## amorphous InGaZnO4 of low density (5.53 g/cm³), O atom (neighbours Zn at 1.88 Å (which has 2 O), Zn at 1.90 Å (4 O), In at 2.14 Å (5 O); 3.37 Å from the defect) at an O vacancy holding one H (charge 0; as H on metal; the missing O was bonded to 2 In, 1 Ga and 1 Zn; nearest metals Zn at 1.6 Å, In at 2.1 Å, In at 2.7 Å, Ga at 3.2 Å and Zn at 3.5 Å)
r²SCAN results
remark: not checked against measurements; a learned potential made the glass; this form is never the stable one in HSE06
isotropic ¹⁷O hyperfine coupling: -35.8 MHz
principal ¹⁷O hyperfine value (smallest in size): -25.7 MHz
principal ¹⁷O hyperfine value (middle in size): -26.2 MHz
principal ¹⁷O hyperfine value (largest in size): -55.5 MHz